DFT results

Q: What does B3LYP-D4/C-PCM with no outer waters give for [MnCl₂(H₂O)₄]⁺(aq) (octahedral, quintet)?
A: The highest harmonic frequency is 3805 cm^-1.

Q: What does RPBE//r²SCAN+rVV10 give for the etch step (*N)2SiF2 + HF(g) → (*N)SiF3 + *NH (HF breaking the Si-N back bond, with a neighbouring group of the surface as the proton's relay; once the site has reacted with 1 HF; the site also has a dative bond to *NH) on amorphous Si₃N₄ with NH₂ and NH surface densities of 4.3 and 4.3 nm⁻² (at the Si that starts bonded to F at 1.64, F at 1.68, N at 1.86, N at 1.96 and N at 1.97 Å, whose 1.86 Å bond breaks, 1.16 nm² cell) (remark: r2SCAN+rVV10 missed its lab check on barriers; its edge-sharing tetrahedra may be unusually reactive; one patch of a glass that a learned potential made; one site of one small amorphous model; other bonds change too; the surface is metastable, as it has a lower form)?
A: The energy barrier for the reverse reaction is 4.11 eV.

Task: estimate the r²SCAN result for an unsupported (111) film with a thickness of 3.92 nm, made of Cu (Fm3̄m) (19 atomic layers).
Answer: optimized spacing between layers 1 and 2, counted from the top surface 2.048 Å, optimized spacing between layers 2 and 3, counted from the top surface 2.058 Å and optimized spacing between layers 3 and 4, counted from the top surface 2.065 Å

Task: estimate the DD-r²SCAN result for a substitutional chromium dopant (Cr(Ge)) in diamond-cubic Ge (Fd3̄m) (net spin 2 μB at charge 0 and 3 μB at charge -1) (remark: may be a broken-symmetry spin state; such values missed their lab check).
Answer: Eem for electron capture at q = 0 (vertical, if radiative) 0.23 eV, vertical optical ionization energy, electron to the conduction band, initial charge state -1 0.44 eV, vertical emission energy for radiative capture of a hole by the defect in charge state -1 0.27 eV and E_opt (vertical), hole photoionization to the valence band from charge 0 0.47 eV

Q: What does r²SCAN-D4//ωB97X-D3(BJ) give for the gas-phase dissociative electron attachment e⁻ + TaF(OH) → Ta(OH) + F⁻ (remark: not checked against measurements; a ground state's spin is unsure)?
A: The thermochemical threshold at 0 K is 3.79 eV.

Task: estimate the HSE06 on r²SCAN geometries result for Zn-site-doped ZnO (P63mc, [Mo]/([Mo]+[Zn]) = 6.25%, N_Mo = 2.6×10²¹ cm⁻³) (periodic array of neutral dopants, at the undoped r2SCAN lattice, no spin-orbit coupling) (remark: not checked against measurements; its carriers are neither clearly free nor bound).
Answer: mean energy of the lowest majority-spin Mo d level in the conduction band (above the valence band edge) 3.73 eV, bottom of the lowest majority-spin Mo d level in the conduction band (above the valence band edge) 3.55 eV, top of the lowest majority-spin Mo d level in the conduction band (above the valence band edge) 4.12 eV, occupancy of the lowest majority-spin Mo d resonance in the conduction band 97 % and share on Mo of the lowest majority-spin Mo d level in the conduction band 64 %

Q: What does PBE0-D3(BJ)/SMD//B3LYP-D4 give for the aqueous cleavage of the Si-O bond of Si(OH)F2-OSiH3 (a cluster model of SiO2) by water (helped by H2SO4) (3 further explicit waters, etchant at 1 mol/L, its parts already together, associative path) (remark: this method missed its lab check)?
A: The relative free energy of the product complex (PC) at 25 °C, with the sum of the isolated reactants set to zero is 29.3 kJ/mol.

Task: estimate the PW6B95-D3(BJ)//ωB97X-D3(BJ) result for the gas-phase abstraction Ir(EtCp)(chd) + H → Ir(cyclo[C(CH2CH2)CHCHCHCH])(chd) + H2 (chd: 1,3-cyclohexadiene) (remark: the same calculation in ωB97M-V missed its lab check on transition metals' reaction enthalpies).
Answer: reaction enthalpy ΔHr (298 K) -10.9 kJ/mol

Task: estimate the rev-vdW-DF2 result for Al(CH3CH(CH3)O) adsorbed on Al-terminated γ-TiAl(110).
Answer: smallest bond length between Al of the adsorbate and Ti of the surface 2.55 Å, shortest bond from adsorbate Al to surface Al 2.84 Å, C–C bond length in the adsorbate 1.52 Å, Al–O bond distance in the adsorbate 1.70 Å and C–O bond distance in the adsorbate 1.42 Å

Task: estimate the r²SCAN+rVV10 result for clean GaSb(110) with adsorbed NH₃ (coverage 0.63 per nm², intact) (remark: this method missed its lab check).
Answer: E_slab+ads − E_slab − E_ads,free -1.22 eV

Task: estimate the PBE0-D3(BJ)//ωB97X-D3(BJ) result for the fragmentation of an isolated Te(SH)₂ molecule into Te(SH)⁻ and SH upon electron attachment (remark: not checked against measurements).
Answer: thermochemical threshold at 0 K 0.27 eV

Task: estimate the r²SCAN-D4//ωB97X-D3(BJ) result for the reactant complex of the gas-phase ligand exchange MoI4 + SiH2Cl2 → MoClI3 + SiH2ClI (triplet) (remark: not checked against measurements).
Answer: H − H(separated reactants) at 298 K -4.4 kJ/mol

Q: What does RPBE//r²SCAN+rVV10 give for the etch step *Hf + *OH + HF(g) → *Hf-F + H2O(g) (HF turning OH into H2O; once the site has reacted with 1 HF) on bare a-HfO₂ (1.19 nm² cell) (remark: not checked against measurements; one patch of a glass that a learned potential made)?
A: The activation barrier relative to the adsorbed state is 0.17 eV, the transition-state energy relative to the separated reactants is 0.03 eV, the energy barrier of the back reaction from the adsorbed products is 0.30 eV and the effective barrier including desorption, defined as the largest rise from any state to a later state is 0.17 eV.

Task: estimate the harmonic transition-state theory on optB88-vdW//rev-vdW-DF2 result for the reaction N(CH3)2* → CH3NCH2* + H* on Si-terminated hexagonal MoSi2(10-11) (remark: the same calculation in rev-vdW-DF2 missed its lab check on barriers).
Answer: 200 °C forward rate constant, log10(k/s⁻¹) 3.5, 300 °C forward rate constant, log10(k/s⁻¹) 5.2, 400 °C forward rate constant, log10(k/s⁻¹) 6.4 and log10(k_rev/s⁻¹) at 300 °C, per site at unit coverages 3.4

Q: What does PBE0-D3(BJ)/SMD//B3LYP-D4 give for HF₂⁻-induced Si–C bond scission in SiF₃–CH₃ (low-k OSG cluster model) in aqueous solution (2 further explicit waters, etchant at 1 mol/L, associative path) (remark: this method missed its lab check)?
A: The G_rel of the reactant complex (RC) at 25 °C, with the infinitely separated reactants set to zero is 29.9 kJ/mol, the ΔG‡(TS1) vs. separated reactants (Si–F formation + H transfer, 25 °C) is 35.5 kJ/mol, the ΔG of the first intermediate (adduct) vs. separated reactants at 25 °C is 11.4 kJ/mol, the ΔG(separated reactants → adduct Int2) at 25 °C is 51.7 kJ/mol, the Gibbs energy of the third transition state relative to the separated reactants (Si-C breaks and H transfer, 25 °C) is 123.6 kJ/mol and the relative free energy of the product complex (PC) at 25 °C, with the sum of the isolated reactants set to zero is -100.5 kJ/mol.

Task: estimate the PBE0-D3(BJ)/SMD//B3LYP-D4 with 12 explicit outer waters result for the aqueous equilibrium [Sb(OH)3] + NO3⁻ + H⁺ ⇌ [Sb(NO3)(OH)2(H2O)] (ligand, in any protonation state: nitrate) (remark: not checked against measurements, and ωB97M-V/SMD's mean absolute error on binding constants is 1.8 log units).
Answer: base-10 logarithm of the equilibrium constant at 25 °C -2.1

Task: estimate the LAK on r²SCAN geometries result for an O atom (bonded to 2 In and 1 Ga at 1.79 to 2.13 Å) in amorphous In-Ga-Zn oxide (In:Ga:Zn = 2:1:1) (defect-free, quenched sample 5) (remark: such values missed their lab check; a learned potential made the glass).
Answer: ¹⁷O C_Q 4.43 MHz

Q: What does HSE06 on r²SCAN geometries give for an O atom (bonded to 1 In, 2 Ga and 1 Zn; 3.81 Å from the defect) at interstitial H (charge +1; as a hydroxyl; nearest metals Ga at 2.5 Å, Ga at 2.5 Å, In at 2.6 Å, Ga at 2.7 Å and In at 3.1 Å) in amorphous indium gallium zinc oxide with an atomic ratio of In:Ga:Zn = 2:2:1 (remark: such values missed their lab check; a learned potential made the glass)?
A: The ¹⁷O C_Q is 3.62 MHz.

Task: estimate the PBE0-D3(BJ)//ωB97X-D3(BJ) result for the gas-phase dissociative ionization e⁻ + GeH3(NCO) → GeH3 + NCO⁺ + 2 e⁻ (remark: not checked against measurements).
Answer: thermochemical threshold at 0 K 15.84 eV

Task: estimate the scalar-relativistic CCSD(T) result for a free pair of neutral hydrogen and arsenic atoms (lowest electronic state found, relative to the separate atoms) (remark: not checked against measurements).
Answer: interaction energy ΔE_int at 0.25 Å 430.4 eV, interaction energy ΔE_int at 0.3 Å 280.6 eV, interaction energy ΔE_int at 0.35 Å 192.6 eV, interaction energy ΔE_int at 0.4 Å 138.1 eV, interaction energy ΔE_int at 0.45 Å 102.4 eV and interaction energy ΔE_int at 0.5 Å 77.59 eV

Q: What does transition-state theory on r²SCAN+rVV10 give for one He atom on defective freestanding ML 1H-WS₂ (single S vacancy in the top plane) (remark: not checked against measurements; rough, by a factor of ten or more; no tunnelling)?
A: The log10 of the permeation rate per pore in s⁻¹ from the gas at 1 bar and 25 °C is -92.1, the log₁₀ of the preexponential factor A in s⁻¹ for crossing the membrane, per opening, from gas at 25 °C and 1 bar is 5.3, the log10 of the permeation rate per pore in s⁻¹ from the gas at 1 bar and 400 °C is -37.1 and the log₁₀ of the preexponential factor A in s⁻¹ for crossing the membrane, per opening, from gas at 400 °C and 1 bar is 6.0.

Q: What does rev-vdW-DF2 give for the reaction CH₂CCHCH* + O* → CHCHCCH* + OH* on the Rh(111) surface (remark: not checked against measurements)?
A: The ΔE of reaction with adsorbates at infinite separation is 0.23 eV.

Q: What does ωB97M-V/SMD//B3LYP-D4 give for the second intermediate in the aqueous cleavage of the Si-N bond of Si(NH2)2F-NHSiH3 (a cluster model of silicon nitride) by HF with HCl (3 further explicit waters, etchant at 1 mol/L, its parts already together, associative path; at this point: adduct)?
A: The Si(central)–N(leaving) Wiberg index is 0.55, the intrinsic atomic orbital partial charge on the central silicon atom is 1.88 e and the partial charge on the leaving nitrogen from intrinsic atomic orbital analysis is -0.98 e.

Task: estimate the ωB97M-V//ωB97X-D3(BJ) result for gaseous c-C4H3F5 (name: 1,1,2,2,3-pentafluorocyclobutane).
Answer: ionization energy without geometry relaxation 11.78 eV and adiabatic ionization potential 10.44 eV

Q: What does r²SCAN+rVV10 give for the reaction BH3(g) → BH2* + H* (dissociative adsorption; BH2 goes to the Ge atom and H to the Si atom) at two bonded surface atoms (bare Si and bare Ge) on H/Si(110) surface, H-covered everywhere but the reaction site (1.25 nm² cell) (remark: this method missed its lab check on barriers)?
A: The activation barrier relative to the adsorbed state is 0.07 eV, the transition-state energy relative to the separated reactants is -1.57 eV and the activation energy for the back reaction is 0.31 eV.

Q: What does PBEsol (partly with r²SCAN force constants) + T-matrix and Boltzmann transport give for a cadmium atom occupying a silicon lattice site (Cd(Si)) in 3C-SiC (F4̄3m) (charge +1, 3 unpaired electrons, no free-carrier scattering, 1e20 defects/cm³) (remark: the same calculation in r2SCAN missed its lab check on dopants that give free carriers; leaves out scattering by the defect's spin or reorientation; from a small supercell, whose images affect the defect strongly; sensitive to a small gap between the defect's levels)?
A: The mode-averaged phonon scattering rate at 2 THz due solely to defect-induced mass disorder is 0.89 ns⁻¹, the mode-averaged phonon scattering rate at 3 THz due solely to defect-induced mass disorder is 7.3 ns⁻¹, the mode-averaged phonon scattering rate at 4 THz due solely to defect-induced mass disorder is 56 ns⁻¹, the mode-averaged phonon scattering rate at 6 THz due solely to defect-induced mass disorder is 260 ns⁻¹, the mode-averaged phonon scattering rate at 8 THz due solely to defect-induced mass disorder is 76 ns⁻¹ and the mode-averaged phonon scattering rate at 12 THz due solely to defect-induced mass disorder is 61 ns⁻¹.

Task: estimate the scalar-relativistic r²SCAN result for a free pair of neutral aluminum and hafnium atoms (lowest electronic state found, relative to the separate atoms) (remark: not checked against measurements; lacks spin-orbit coupling, which matters here).
Answer: interaction energy ΔE_int at 1.5 Å 13.76 eV, interaction energy ΔE_int at 1.6 Å 9.003 eV, interaction energy ΔE_int at 1.8 Å 3.474 eV, interaction energy ΔE_int at 2 Å 0.817 eV, interaction energy ΔE_int at 2.2 Å -0.766 eV and interaction energy ΔE_int at 2.4 Å -1.624 eV

Q: What does r²SCAN give for an O atom (bonded to 2 Ga and 2 Zn; 3.48 Å from the defect) at an O vacancy (charge 0; the missing O was bonded to 2 In, 1 Ga and 1 Zn; nearest metals In at 1.9 Å, Zn at 2.0 Å, Ga at 2.0 Å, In at 2.1 Å and Zn at 3.3 Å) in amorphous InGaZnO4 (remark: not checked against measurements; a learned potential made the glass; with the core hole its sign may differ)?
A: The O 1s binding energy shift in the initial-state approximation, relative to the O mean in the pristine film is 0.01 eV and the O 1s binding energy shift in the initial-state approximation, relative to the same atom without the defect is -0.24 eV.

Task: estimate the r²SCAN-D4//ωB97X-D3(BJ) result for the gas-phase DI process e⁻ + Mo(PF₃)₂ → 2e⁻ + Mo(PF₃)⁺ + PF₃ (remark: not checked against measurements; a ground state's spin is unsure).
Answer: thermochemical threshold at 0 K 7.97 eV

Task: estimate the rev-vdW-DF2 result for CH₃NC(CH₃)NCH₂ adsorbed on the Al/Rh-terminated RhAl(110) surface (remark: this method missed its lab check on binding energies).
Answer: G_ads (harmonic), 10 Pa, 200 °C -1.09 eV, G_ads (harmonic), 10 Pa, 300 °C -0.79 eV and G_ads (harmonic), 10 Pa, 400 °C -0.49 eV

Task: estimate the ωB97X-D3(BJ) result for gaseous Cu(acac)2⁺ (triplet, cation of: bis(acetylacetonato)copper) (remark: a ground state's spin is unsure).
Answer: minimum Cu–O distance between central atom and ligand 1.860 Å, longest centre–ligand distance r_max(Cu–O) 2.020 Å, minimum O-Cu-O angle 87 deg and θ_max(O–Cu–O) 175 deg

Q: What does ωB97M-V//ωB97X-D3(BJ) give for the gas-phase dissociative ionization e⁻ + SiF(NHMe) → Si(NHMe)⁺ + F + 2 e⁻ (remark: not checked against measurements)?
A: The thermochemical threshold at 0 K is 12.83 eV.